Formula; Symmetry; Case; Functional; Remark; Result
Sc2Pd4ZnIn; R-3m; -; PET-OMAD-S (machine-learned potential); -; formation energy from the elements -0.82 eV/atom
Fe6Ge2P (10-10) surface; P-62m, hexagonal; thickness t = 10.9 Å; DFT (PBEsol); -; work function φ 4.73 eV
YSc4In2N7; C2/m, monoclinic; Cd_Sc (site 2 of 2), substitution level 1/8; r2SCAN meta-GGA; -; "unit-cell parameter a 10.72 Å; lattice constant b 3.282 Å; cell length c 9.888 Å; mean dopant–neighbour distance over the 6 closest atoms 2.395 Å; volume change per atom 1.206 %"
Ta3Au (110) surface; P4/mmm, tetragonal; thickness t = 7.1 Å; EAM (force field); -; surface energy σ 1.62 J/m2
rock-salt ScSe; Fm-3m; Re substituting for Sc, 25% Re; DFT (PBEsol); -; density of states within about 0.4 eV of the Fermi energy 0.559 states/eV per atom
CoNiCuAl2 (11-20) surface; P3m1, trigonal; thickness t = 7.8 Å; mBEEF; -; work function φ 4.71 eV
Zn2ZrGe2 (001) surface; Cmcm, orthorhombic; thickness t = 3.8 Å; DFT (PBEsol); doubtful; density of states within about 0.2 eV of the Fermi energy 0.503 states/eV per atom
BaAg4Zn4 (101) surface; I4/m, tetragonal; thickness t = 8.1 Å; r2SCAN meta-GGA; doubtful: the cell, or its vacuum, may be too small for this result; surface energy σ 0.84 J/m2
CrIr4; I4/m; (001) surface, 7.5 Å film; r2SCAN+rVV10; -; "density of states within about 0.2 eV of the Fermi energy 1.062 states/eV per atom; spin polarisation near the Fermi level 29.41 %; maximum local spin moment 3.469 μ_B"
Ir3Rh3Ti2; Pmmm; -; DFT-LDA; -; computed band-gap energy 0.00 eV
ZrTaSi; -; film with its surfaces parallel to the (001) planes, ~7 Å thick, indexed on the ordered crystal's axes, outermost Zr replaced by Ti; PBEsol+DMFT; -; "maximum PM-phase persistent d-shell moment 0.253 μ_B; max. instantaneous d moment 1.646 μ_B; quasiparticle mass enhancement 1/Z 1.191"
HfBr2I2; P2/c, monoclinic; V_Br⁰, periodic cell with 30 atoms; DFT (PBEsol); -; "net μ_spin per cell 1 μ_B; maximum local spin moment 0.547 μ_B"
IrInO4; P2/c; -; LDA (VWN); -; density of states within about 0.4 eV of the Fermi energy 0.714 states/eV per atom
Pt2Cu5Ge; Pbam, orthorhombic; Cu_Pt⁰, 32-atom supercell, elemental reference states; DFT (PBEsol); -; formation enthalpy 0.86 eV
Sc2SiSe; R-3m, rhombohedral; -; BEEF-vdW; -; "density of states within about 0.2 eV of the Fermi energy 0.221 states/eV per atom; mean magnitude of the group velocity on the Fermi surface 5.099 10⁵ m/s"
AlB3P2As2 (11-20) surface; P3m1, trigonal; thickness t = 5.1 Å; r2SCAN meta-GGA; -; "mean nearest-neighbor separation 2.011 Å; vertical distance between the film's topmost and bottommost nuclei 4.406 Å; closest atom–atom distance 1.876 Å"
NpOI; P4/nmm; sheet, 1 layer; rVV10; -; maximum local spin moment 3.312 μ_B
MgAuBiTe3; P2_1/m, monoclinic; Cd_Mg, substitution level 1/4; r2SCAN meta-GGA; -; "unit-cell parameter a 8.757 Å; lattice constant b 4.460 Å; cell length c 9.579 Å; mean dopant–neighbour distance over the 6 closest atoms 3.051 Å; volume change per atom 1.142 %"
Lu2Au2In (100) surface; P4/mbm, tetragonal; thickness t = 3.9 Å; HSE06 hybrid DFT; doubtful; density of states within about 0.2 eV of the Fermi energy 0.586 states/eV per atom
PtNi3Si5; P3m1, trigonal; Pd_Ni (next to 1 Pt and 7 Si), substitution level 1/12; mBEEF; doubtful: it includes the strain energy of another functional's geometry; energy of substitution 0.24 eV
MoPd2 (100) surface; Cmcm, orthorhombic; thickness t = 12.3 Å; DFT (PBEsol); -; work function φ 5.15 eV
ordered PtSSe0.75Te0.25; Pm, monoclinic; Sb_S (site 3 of 4), substitution level 1/8; HSEsol; -; density of states within about 0.4 eV of the Fermi energy 0.150 states/eV per atom
SrPS3; P2_1/c, monoclinic; -; HSE06 hybrid DFT; -; "computed largest energy gap near the Fermi level 4.309 eV; computed energy of the lowest unoccupied state relative to the highest occupied state 4.309 eV"
Au2GaSb; I-42d; (110) surface, 9.6 Å film; rMS-RPBEl; -; density of states within about 0.2 eV of the Fermi energy 0.435 states/eV per atom